MoSr<sub>2</sub>O<sub>5</sub> in P1 | r2SCAN (remark: signs depend on the cell's orientation) | piezoelectric stress coefficient (e11): -0.51 C/m² | piezoelectric stress coefficient (e12): -0.01 C/m² | piezoelectric stress coefficient (e13): 0.00 C/m² | piezoelectric stress coefficient (e14): 0.01 C/m² | piezoelectric stress coefficient (e15): 0.00 C/m² | piezoelectric stress coefficient (e16): 0.00 C/m²
Cs2Hg3I8·H2O in Cm | r²SCAN+rVV10 and r²SCAN (remark: signs depend on the cell's orientation) | piezoelectric stress coefficient (e31): 0.03 C/m² | piezoelectric stress coefficient (e32): -0.03 C/m² | piezoelectric stress coefficient (e33): 0.11 C/m² | piezoelectric stress coefficient (e35): 0.02 C/m²
AlGaSeS in P3m1 | r²SCAN+rVV10 and r²SCAN (remark: signs depend on the cell's orientation) | piezoelectric stress coefficient (e15): -0.01 C/m² | piezoelectric stress coefficient (e22): 0.04 C/m² | piezoelectric stress coefficient (e31): 0.05 C/m² | piezoelectric stress coefficient (e33): -0.13 C/m²
Ba2SiSe5 in Cm | r²SCAN+rVV10 and r²SCAN (remark: signs depend on the cell's orientation) | piezoelectric stress coefficient (e11): 0.21 C/m² | piezoelectric stress coefficient (e12): 0.12 C/m² | piezoelectric stress coefficient (e13): 0.21 C/m² | piezoelectric stress coefficient (e15): -0.13 C/m² | piezoelectric stress coefficient (e24): -0.26 C/m² | piezoelectric stress coefficient (e26): -0.45 C/m²
SnMnGeO<sub>6</sub> in P4<sub>2</sub>nm | r²SCAN+U and HSE06 (remark: signs depend on the cell's orientation) | piezoelectric stress coefficient (e15): 0.11 C/m² | piezoelectric stress coefficient (e31): 0.05 C/m² | piezoelectric stress coefficient (e33): 0.04 C/m²
cubic Cu<sub>3</sub>B<sub>7</sub>O<sub>13</sub>Br | r²SCAN and HSE06 (remark: signs depend on the cell's orientation) | piezoelectric stress coefficient (e14): 0.54 C/m²
BaZnBO<sub>3</sub>F in P-6 | r2SCAN (remark: signs depend on the cell's orientation) | piezoelectric stress coefficient (e11): 0.25 C/m² | piezoelectric stress coefficient (e22): -0.02 C/m²
AlNiLa<sub>3</sub>S<sub>7</sub> in P6<sub>3</sub> | r²SCAN and HSE06 (remark: signs depend on the cell's orientation) | piezoelectric stress coefficient (e14): -0.07 C/m² | piezoelectric stress coefficient (e15): 0.06 C/m² | piezoelectric stress coefficient (e31): 0.12 C/m² | piezoelectric stress coefficient (e33): -1.56 C/m²
GaInZnTeSe<sub>3</sub> in P1 | r²SCAN+rVV10 and r²SCAN (remark: signs depend on the cell's orientation) | piezoelectric stress coefficient (e11): 0.03 C/m² | piezoelectric stress coefficient (e12): 0.01 C/m² | piezoelectric stress coefficient (e13): 0.02 C/m² | piezoelectric stress coefficient (e14): -0.12 C/m² | piezoelectric stress coefficient (e15): 0.04 C/m² | piezoelectric stress coefficient (e16): 0.00 C/m²
CuPt-ordered AlGaAs<sub>2</sub> in R3m | r2SCAN (remark: signs depend on the cell's orientation) | piezoelectric stress coefficient (e15): 0.10 C/m² | piezoelectric stress coefficient (e22): 0.12 C/m² | piezoelectric stress coefficient (e31): 0.08 C/m² | piezoelectric stress coefficient (e33): -0.16 C/m²
Ti<sub>3</sub>CoLa<sub>2</sub>O<sub>10</sub> in I-4m2 | r²SCAN+U and HSE06 (remark: signs depend on the cell's orientation) | piezoelectric stress coefficient (e15): 0.02 C/m² | piezoelectric stress coefficient (e31): -0.10 C/m²
AlAg<sub>2</sub>SbS<sub>4</sub> in P1 | r2SCAN (remark: signs depend on the cell's orientation) | piezoelectric stress coefficient (e11): -0.46 C/m² | piezoelectric stress coefficient (e12): -0.26 C/m² | piezoelectric stress coefficient (e13): -0.31 C/m² | piezoelectric stress coefficient (e14): 0.18 C/m² | piezoelectric stress coefficient (e15): 0.01 C/m² | piezoelectric stress coefficient (e16): -0.16 C/m²